rutile TiO2 with 3 Sc substituting for Ti and 1 Sc interstitial per 12 formula units, energetically most favorable arrangement found, stress-free (P1), referred to the ideal rutile cell with a ≤ b
functional: DFT-PBEsol
remark: the same calculation in PBEsol on the r2SCAN+rVV10 structure missed its lab check; the rutile cell can't hold a distortion that may lower it
electronic dielectric constant along a: 5.61
bb component of the electronic dielectric tensor: 5.93
high-frequency dielectric constant along c: 6.57

rutile TiO2 with 1 In for Ti and 1 interstitial H in 8 formula units, lowest arrangement found, stress-free, space group P1, the ideal rutile cell's axes a ≤ b
functional: r2SCAN+rVV10
remark: not checked against measurements; from finite fields, so perhaps 2-3% low
electronic dielectric constant along a: 5.68
bb component of the electronic dielectric tensor: 5.70
high-frequency dielectric constant along c: 6.50

rutile modification of TiO2, (110) film strained 25% of the way to the lattice of RuO2, space group Cmm2, the ideal rutile cell's axes a ≤ b
functional: DFT-PBEsol
remark: the same calculation in PBEsol on the r2SCAN+rVV10 structure missed its lab check; its symmetry isn't settled
electronic dielectric constant along a: 7.42
bb component of the electronic dielectric tensor: 7.42
high-frequency dielectric constant along c: 8.66

SrTiO3 perovskite, (001) layer biaxially strained by -0.5%, I4cm space group, pseudocubic a axis no longer than b
functional: PBEsol on r2SCAN+rVV10 geometries
remark: this method missed its lab check
electronic dielectric constant along a: 6.30
bb component of the electronic dielectric tensor: 6.30
high-frequency dielectric constant along c: 6.16

SrTiO3 (perovskite, 8 f.u. cell, 1 Ba in place of Sr), stress-free, space group R3, pseudocubic axes a ≤ b ≤ c
functional: DFT-PBEsol
remark: the same calculation in PBEsol on the r2SCAN+rVV10 structure missed its lab check; its symmetry isn't settled
electronic dielectric constant along a: 6.16
bb component of the electronic dielectric tensor: 6.16
high-frequency dielectric constant along c: 6.16

anatase polymorph of TiO2 with 1 In and 1 Sb incorporated substitutionally at Ti sites for every 8 formula units, most stable configuration found, fully relaxed cell, P1 symmetry, ideal anatase axes with a ≤ b
functional: PBEsol on r2SCAN+rVV10 geometries
remark: this method missed its lab check
electronic dielectric constant along a: 5.97
bb component of the electronic dielectric tensor: 5.85
high-frequency dielectric constant along c: 5.58

rutile TiO2 with 1 Gd for Ti and 1 Ta for Ti in 8 formula units, lowest arrangement found, stress-free, space group P1, the ideal rutile cell's axes a ≤ b
functional: DFT (LDA)
remark: the same calculation in PBEsol on the r2SCAN+rVV10 structure missed its lab check
electronic dielectric constant along a: 6.33
bb component of the electronic dielectric tensor: 6.30
high-frequency dielectric constant along c: 7.33

rutile modification of TiO2, (100) film at -0.5% biaxial strain, space group Pnnm, the ideal rutile cell's axes
functional: DFT (LDA)
remark: the same calculation in PBEsol on the r2SCAN+rVV10 structure missed its lab check
electronic dielectric constant along a: 7.45
bb component of the electronic dielectric tensor: 7.36
high-frequency dielectric constant along c: 8.85

(Y, Nb) co-doped SrHfO3 perovskite (1 Y and 1 Nb on Hf sites per 8 f.u.), zero-stress geometry in P-1, lowest-energy atomic arrangement found, axes chosen so that apc ≤ bpc ≤ cpc
functional: DFT-PBEsol
remark: the same calculation in PBEsol on the r2SCAN+rVV10 structure missed its lab check
electronic dielectric constant along a: 4.51
bb component of the electronic dielectric tensor: 4.55
high-frequency dielectric constant along c: 4.51

rutile TiO2 with 2 Al_Ti and 1 V_O per 16-f.u. cell, film orientation: (101), biaxial strain: -2%, space group: P1, configuration: lowest in energy found, axes: ideal rutile cell
functional: PBEsol on r2SCAN+rVV10 geometries
remark: this method missed its lab check; the rutile cell can't hold a distortion that may lower it; for one orientation of the dopants
electronic dielectric constant along a: 6.36
bb component of the electronic dielectric tensor: 6.30
high-frequency dielectric constant along c: 7.65

(La, Na) co-doped SrTiO3 perovskite (1 La and 1 Na on Sr sites per 4 f.u.), lowest arrangement found, stress-free, space group Amm2, pseudocubic axes a ≤ b ≤ c
functional: DFT (LDA)
remark: the same calculation in PBEsol on the r2SCAN+rVV10 structure missed its lab check
electronic dielectric constant along a: 6.44
bb component of the electronic dielectric tensor: 6.36
high-frequency dielectric constant along c: 6.31

perovskite SrTiO3 with 1 Zr for Ti in 4 formula units, (111) film at -2% biaxial strain, space group P1, pseudocubic axes a ≤ b ≤ c
functional: DFT-PBEsol
remark: the same calculation in PBEsol on the r2SCAN+rVV10 structure missed its lab check; for one orientation of the dopants
electronic dielectric constant along a: 5.72
bb component of the electronic dielectric tensor: 5.76
high-frequency dielectric constant along c: 5.61

8-formula-unit perovskite CaTiO3 cell containing 2 Sc in place of Ti and 1 vacant O site, most favorable arrangement found, cell and ions relaxed, space group P1, referred to pseudo-cubic axes a ≤ b ≤ c
functional: PBEsol on r2SCAN+rVV10 geometries
remark: this method missed its lab check
electronic dielectric constant along a: 5.34
bb component of the electronic dielectric tensor: 5.35
high-frequency dielectric constant along c: 5.09

superlattice of alternating rutile TiO2 and GeO2 layers in the (100) orientation, P2/m phase, 3/1 stacking of cation planes, no applied stress, in the undistorted rutile frame
functional: PBEsol on r2SCAN+rVV10 geometries
remark: this method missed its lab check
electronic dielectric constant along a: 6.34
bb component of the electronic dielectric tensor: 6.38
high-frequency dielectric constant along c: 7.85

rutile TiO2 with 1 Sr for Ti and 2 Ta for Ti in 8 formula units, lowest arrangement found, stress-free, space group Cm, the ideal rutile cell's axes a ≤ b
functional: PBEsol on r2SCAN+rVV10 geometries
remark: this method missed its lab check
electronic dielectric constant along a: 5.40
bb component of the electronic dielectric tensor: 5.40
high-frequency dielectric constant along c: 6.27

superlattice of alternating (111) layers of perovskite SrTiO3 and LaScO3, 1 and 1 cation planes in turn, stress-free, space group Pc, pseudocubic axes a ≤ b ≤ c
functional: DFT-PBEsol
remark: the same calculation in PBEsol on the r2SCAN+rVV10 structure missed its lab check
electronic dielectric constant along a: 5.42
bb component of the electronic dielectric tensor: 5.47
high-frequency dielectric constant along c: 5.47

TiO2 (anatase, 8 f.u.) with Sc on 2 of the Ti sites and 2 Li in interstitial positions, lowest-energy configuration found, relaxed to zero stress, space group P-1, parent anatase axes with a ≤ b
functional: DFT-PBEsol
remark: the same calculation in PBEsol on the r2SCAN+rVV10 structure missed its lab check; functionals give different space groups
electronic dielectric constant along a: 5.80
bb component of the electronic dielectric tensor: 5.64
high-frequency dielectric constant along c: 5.36

anatase TiO2 supercell of 16 formula units with 2 Ti replaced by Sc and 1 O vacancy, zero-stress geometry in Pm, lowest-energy atomic arrangement found, directions of the perfect anatase cell, taking a ≤ b
functional: DFT-PBEsol
remark: the same calculation in PBEsol on the r2SCAN+rVV10 structure missed its lab check
electronic dielectric constant along a: 6.33
bb component of the electronic dielectric tensor: 6.03
high-frequency dielectric constant along c: 5.77

(Bi, Li) co-doped SrTiO3 perovskite (1 Bi and 1 Li on Sr sites per 8 f.u.), zero-stress geometry in P4mm, lowest-energy atomic arrangement found, axes chosen so that apc ≤ bpc ≤ cpc
functional: PBEsol on r2SCAN+rVV10 geometries
remark: this method missed its lab check
electronic dielectric constant along a: 6.07
bb component of the electronic dielectric tensor: 6.07
high-frequency dielectric constant along c: 5.54

perovskite-type SrTiO3 with 1 Ti and 1 vacancy, both on the Sr sublattice, per 4 formula units, most favorable arrangement found, cell and ions relaxed, space group P1, referred to pseudo-cubic axes a ≤ b ≤ c
functional: PBEsol on r2SCAN+rVV10 geometries
remark: this method missed its lab check
electronic dielectric constant along a: 5.48
bb component of the electronic dielectric tensor: 5.37
high-frequency dielectric constant along c: 4.99

anatase-based superlattice with TiO2 and SiO2 layers parallel to the (100) plane, 1 and 1 cation planes in turn, stress-free, space group P21/m, the ideal anatase cell's axes
functional: PBEsol on r2SCAN+rVV10 geometries
remark: this method missed its lab check
electronic dielectric constant along a: 4.91
bb component of the electronic dielectric tensor: 5.09
high-frequency dielectric constant along c: 4.74

a (101) superlattice of rutile TiO2 and GeO2, 2 and 1 cation planes in turn, stress-free, space group P21/c, the ideal rutile cell's axes
functional: DFT-PBEsol
remark: the same calculation in PBEsol on the r2SCAN+rVV10 structure missed its lab check
electronic dielectric constant along a: 5.85
bb component of the electronic dielectric tensor: 6.04
high-frequency dielectric constant along c: 6.99

CaTiO3 (perovskite, 8 f.u. cell, 5 Hf in place of Ti), single SQS, zero stress, space group P1, pseudocubic axes with a ≤ b ≤ c
functional: DFT-PBEsol
remark: the same calculation in PBEsol on the r2SCAN+rVV10 structure missed its lab check
electronic dielectric constant along a: 4.98
bb component of the electronic dielectric tensor: 4.85
high-frequency dielectric constant along c: 4.88

anatase TiO2 supercell of 8 formula units with 2 Ti replaced by Dy and 1 O vacancy, most stable configuration found, fully relaxed cell, P1 symmetry, ideal anatase axes with a ≤ b
functional: DFT-PBEsol
remark: the same calculation in PBEsol on the r2SCAN+rVV10 structure missed its lab check; the anatase cell is probably only metastable; the anatase cell is partly reconstructed
electronic dielectric constant along a: 5.20
bb component of the electronic dielectric tensor: 5.02
high-frequency dielectric constant along c: 5.20

RP Sr3Ti2O7, pseudomorphic (001) layer, in-plane strain εxx = εyy = +1%, I4/mmm, indexed on the ideal RP cell with b ≥ a
functional: PBEsol on r2SCAN+rVV10 geometries
remark: this method missed its lab check
electronic dielectric constant along a: 5.51
bb component of the electronic dielectric tensor: 5.51
high-frequency dielectric constant along c: 5.28

rutile TiO2 with 1 Al for Ti and 1 F for O in 8 formula units, lowest arrangement found, (110) film clamped to the lattice of SnO2, space group P1, the ideal rutile cell's axes a ≤ b
functional: DFT (LDA)
remark: the same calculation in PBEsol on the r2SCAN+rVV10 structure missed its lab check
electronic dielectric constant along a: 6.06
bb component of the electronic dielectric tensor: 5.93
high-frequency dielectric constant along c: 6.17

rutile TiO2 with 2 Sc for Ti and 1 O vacancy in 8 formula units, lowest arrangement found, (110) film clamped to the lattice of RuO2, space group Imm2, the ideal rutile cell's axes a ≤ b
functional: DFT (LDA)
remark: the same calculation in PBEsol on the r2SCAN+rVV10 structure missed its lab check; for one orientation of the dopants
electronic dielectric constant along a: 5.76
bb component of the electronic dielectric tensor: 5.76
high-frequency dielectric constant along c: 6.37

Sn-substituted anatase TiO2 (1 Sn on Ti sites per 16 formula units), space group P-4m2, zero stress, ideal anatase axes with a ≤ b
functional: DFT (LDA)
remark: the same calculation in PBEsol on the r2SCAN+rVV10 structure missed its lab check
electronic dielectric constant along a: 6.62
bb component of the electronic dielectric tensor: 6.62
high-frequency dielectric constant along c: 6.10

anatase TiO2 with zinc replacing 1 of the titanium atoms and 1 zinc interstitial in every 8 formula units, most stable configuration found, fully relaxed cell, P1 symmetry, ideal anatase axes with a ≤ b
functional: DFT (LDA)
remark: the same calculation in PBEsol on the r2SCAN+rVV10 structure missed its lab check
electronic dielectric constant along a: 6.60
bb component of the electronic dielectric tensor: 6.32
high-frequency dielectric constant along c: 5.98

anatase TiO2:Y,F (1 Y replacing Ti, 1 F replacing O, 8-formula-unit cell), lowest-energy configuration found, zero stress, space group Cm, ideal anatase axes with a ≤ b
functional: r2SCAN+rVV10
remark: not checked against measurements; functionals give different space groups; from finite fields, so perhaps 2-3% low
electronic dielectric constant along a: 5.19
bb component of the electronic dielectric tensor: 5.61
high-frequency dielectric constant along c: 5.18

RP Ca2ZrO4, (001) film under -2% biaxial strain, Pbca, axes of the ideal Ruddlesden-Popper cell with a ≤ b
functional: DFT-PBEsol
remark: the same calculation in PBEsol on the r2SCAN+rVV10 structure missed its lab check
electronic dielectric constant along a: 4.22
bb component of the electronic dielectric tensor: 4.22
high-frequency dielectric constant along c: 4.12

anatase polymorph of TiO2 with 2 Al and 2 Sb incorporated substitutionally at Ti sites for every 8 formula units, lowest-energy configuration found, relaxed to zero stress, space group C2/m, parent anatase axes with a ≤ b
functional: DFT-PBEsol
remark: the same calculation in PBEsol on the r2SCAN+rVV10 structure missed its lab check
electronic dielectric constant along a: 5.22
bb component of the electronic dielectric tensor: 5.11
high-frequency dielectric constant along c: 4.90